First-principles data

| crystal | space group | case | method | remark | result |
|---|---|---|---|---|---|
| tetragonal MgF2 | - | selenium at the fluorine position (SeF) | DD-RSH-CAM | a further charge may be stable; this method missed its lab check | lowest stable charge -1 e |
| α-cristobalite SiO2(101) surface with 4.9 single silanol groups per nm² | - | band of the bend of OH bonded to Si (mixed with the Si-O stretch of OH bonded to Si; motion of the slab's own bonds; one mode per cell) at the reacting site before the step O-H* + Hf(MeCp)2Me(OMe) → O-Hf(MeCp)2Me* + MeOH, slab model with a cell area of 1.6 nm² | rev-vdW-DF2 | such values missed their lab check in r2SCAN+rVV10 | harmonic wavenumber 974 cm-1 |
| clean bixbyite In2O3(111) surface | - | surface In atom (bonded to 5 O, and to F of the adsorbate; 0.8 Å below the adsorbate-free surface's top heavy atom; one of 2 alike) beside reacted F2 (split into 2 × F (on In)), adsorption density 0.56 nm⁻² | r2SCAN on r2SCAN+rVV10 geometries | other products may be lower | Bader charge of In (ground state) 1.94 e; Bader charge of In (with the core hole, counting its charge) 2.37 e; range of the initial-state In 3d5/2 shifts over the like atoms (highest less lowest) 0.16 eV |
| amorphous Al2O3 with a surface fluorine density of 7.2 nm⁻² | - | Cl atom (in Cl2HSi; bonded to Si; one of 2 alike) of reacted SiHCl3 (split into Cl2HSi (on O) and Cl (on Al)), adsorption density 0.90 nm⁻² | r2SCAN on r2SCAN+rVV10 geometries | one small patch, and a learned potential made the glass; the surface is metastable, as it has a lower form; other products may be lower | Bader charge of Cl (ground state) -0.70 e; Bader charge of Cl (with the core hole, counting its charge) 0.06 e; adsorbate's gain of Bader electrons with the core hole (which overstates the charge transfer) 0.13 |
| Mo | Im-3m, no. 229 | ordered substitutional alloy with Li occupying 1/16 of the Mo sites, Mo15Li (Pm-3m), neutral cell, [100] uniaxial tension with lateral and shear stresses relaxed | DFT (r2SCAN) | - | volume change (at 1% tensile strain) 0.5 %; volume change (at 2.5% tensile strain) 1.2 %; volume change (at 5% tensile strain) 2.4 %; volume change (at 7.5% tensile strain) 3.4 %; volume change (at 10% tensile strain) 4.3 %; volume change (at 12.5% tensile strain) 5.1 % |
| gaseous GeH2(NCMe) | - | name: (acetonitrile)dihydridogermanium | binary-encounter-Bethe (BEB) theory on G0W0 levels//ωB97X-D3(BJ) | not checked against measurements | electron-impact ionization rate coefficient (Maxwellian electrons, kT = 2 eV) 1e-15 m³/s; electron-impact ionization rate coefficient (Maxwellian electrons, kT = 3 eV) 5.6e-15 m³/s; electron-impact ionization rate coefficient (Maxwellian electrons, kT = 5 eV) 2.6e-14 m³/s; electron-impact ionization rate coefficient (Maxwellian electrons, kT = 10 eV) 1e-13 m³/s |
| pristine (001) facet of C54-type TiSi2 | - | C atom (bonded to 3 H and N; C-N 1.45 Å; one of 4 alike) of intact adsorbed Sn(NMe2)4, adsorption density 0.64 nm⁻² | PBEsol ΔSCF on r2SCAN+rVV10 geometries | its lab check passed, but had no case like this; the thin slab distorts; the surface is metastable, as it has a lower form; partly dissociated, with a bond stretched by over 18%; at best metastable, as a reacted form is lower; the hole is probably overscreened in this small cell; a charge-transfer final state, so the main line may lie higher | core-level C 1s binding energy (from the Fermi level, calibrated to one measured line) 285.80 eV |
| amorphous ternary oxide containing indium and zinc in a mole ratio of 1 to 5 | - | O atom (bonded to 2 In and 1 Zn; 3.92 Å from the defect) at interstitial H (charge -1; as a hydroxyl; nearest metals Zn at 2.4 Å, Zn at 2.5 Å, Zn at 2.7 Å, Zn at 2.8 Å and Zn at 2.8 Å) | DFT (r2SCAN) | not checked against measurements; a learned potential made the glass; it may ionize in a larger cell; metals trap two of the electrons, and in HSE06 such forms are almost never as stable as charge +1; without the cell's charged background, about 0.2 eV higher per unit of positive charge; with the core hole its sign may differ | initial-state O 1s binding-energy shift (relative to its element's mean in the defect-free film) -0.30 eV; initial-state O 1s binding-energy shift (relative to the same atom without the defect) -0.02 eV |